PBEsol predicts that VWNb2O8(0 1 0) in #35 (3.4 Å thin film) (remark: not the ground state) has a specific surface energy of 1.11 J/m².